V_O defect in the interface region of a-HfO₂ on a-SiO₂, 0.3 Å into the amorphous HfO2 from interface 1, at a site bonded to 1 Hf + 1 Si by HISS (remark: one site in one model; a metastable level in HSE06; a lower structure may be missing; the same calculation in HSE06 missed its lab check) -> +2/+1 trap level above the valence band edge of amorphous HfO₂ 4.53 eV
V_O defect in the interface region of a-HfO₂ on a-Al₂O₃, 4.2 Å into the amorphous Al2O3 from interface 2, at a site bonded to 3 Al by HISS (remark: one site in one model; a metastable level in HSE06; the same calculation in HSE06 missed its lab check) -> +1/0 trap level above the valence band edge of amorphous HfO₂ 3.70 eV